Crystal & Space group & Functional & λ$_{dip}$ (reflectance) [nm] & Reflectance at the local minimum of the reflection spectrum [%] \\
\hline
tetragonal Cu$_3$GeSe$_4$ & I$\bar{4}$2m & DFT-r2SCAN & 520 & 21 \\
Hf5RuRh4 & P4/mmm & DFT-r2SCAN & 470 & 33 \\
orthorhombic CaMg$_2$Au & Cmcm & DFT-r2SCAN & 510 & 60 \\
hexagonal Sc$_2$Ir$_3$Si & P6$_3$/mmc & DFT-r2SCAN & 520 & 49 \\